Calculated properties

At the r2SCAN level, a neutral Ag vacancy defect (Vac_Ag) in cubic AgCuAl6 (space group Fm-3m, cubic) (supercell of 32 atoms) shows a mean outward relaxation of the nearest neighbours around the defect of -0.048 angstrom and a largest atomic shift in the host crystal of 0.048 angstrom. According to HISS, the monoclinic Ag5F6(0 1 0) surface (space group C2/m, monoclinic) (thickness t = 9.7 Å) (remark: doubtful: it includes the strain energy of another functional's geometry) has a γ_surf of 0.5 J/m^2. According to HSE06, the rhombohedral Ir3Cu2(10-11) surface (space group R-3m, rhombohedral) (thickness t = 4.6 Å) has a calculated E_gap of 0.0 eV. According to HSE06, orthorhombic Ta2TiW3Mo10 (space group Pmmm, orthorhombic) (remark: doubtful: it includes the strain energy of another functional's geometry) has an excess enthalpy over a mechanical mixture of P42/mmc TaW2Mo5 and P42/mmc TaTi2Mo5 of -33.51 meV atom⁻¹. At the MACE-MPA-0 (machine-learned potential) level, a Cd-for-Ni substitution (Cd_Ni) in tetragonal Fe2PtNiN (space group P4/mmm, tetragonal) (site fraction 1/6) shows a substitutional energy of 1.6 eV. According to r2SCAN, Hf2TaRh3Zn6 (space group Cmm2) has a mean separation ⟨d⟩ between hafnium and its 14 closest neighbors of 2.960 angstrom. At the HSE06 level, the rhombohedral Pd2Te3(11-20) surface (space group R-3, rhombohedral) (thickness t = 10.6 Å) shows a calculated E_gap of 0.0 eV. According to PBEsol, Na5AuBr2Cl2 (space group C2/m) has a formation energy per atom of -1.4 eV/atom. According to r2SCAN+SOC, the (110) surface of Heusler ScCu2Ga (space group Fm-3m) (8.6 Å film) has an electronic density of states near the Fermi level (within about 0.2 eV) of 0.499 states/eV per atom. According to HSE06, the tetragonal FePt2(0 0 1) surface (space group I4/mmm, tetragonal) (thickness t = 11.3 Å) has an electronic density of states near the Fermi level (within about 0.2 eV) of 0.414 states/eV per atom, a spin polarization near the Fermi level of -30.67 % and a highest spin magnetic moment among all atomic sites of 3.536 Bohr magnetons. At the r2SCAN level, the orthorhombic Cs2AgCl(0 0 1) surface (space group Cmcm, orthorhombic) (thickness t = 9.8 Å) shows an ionization potential of 2.0 eV. According to PBEsol, the tetragonal Ta2Rh(1 0 1) surface (space group I4/mcm, tetragonal) (thickness t = 11.9 Å) has a γ_surf of 2.8 J/m^2. At the rVV10 level, a nanosheet of monoclinic TlHCl2 (space group P2_1/m, monoclinic) (2 ML) shows an ionization potential of 6.9 eV. At the PBEsol level, the rhombohedral Y4PdZn2Al(10-10) surface (space group R-3m, rhombohedral) (thickness t = 7.2 Å) shows a work function Φ of 3.3 eV. According to r2SCAN, tetragonal RbIn4I5 (space group I4/m, tetragonal) has an atomic volume of 44 A^3/atom. According to HSE12s, a neutral In vacancy defect (Vac_In) (site 7 of 7) in rhombohedral In7PAs4Sb2 (space group R3m, rhombohedral) (supercell of 42 atoms) (remark: doubtful: the moment doesn't fit the electron count, so bands are partly filled on this k-mesh) has a calculated maximum bandgap in the neighbourhood of the Fermi energy of 0.391 eV, a calculated ε(lowest unoccupied) − ε(highest occupied) of 0.000 eV, a total magnetic moment per cell of 2 Bohr magnetons and a highest spin magnetic moment among all atomic sites of 0.558 Bohr magnetons.